Simulation summary

We ran r2SCAN+SOC on a (110)-oriented surface of Pd₈AgGa₂ (space group C2/m) (thickness t = 11.4 Å) and found that its computed VBM–CBM gap is 0.00 eV.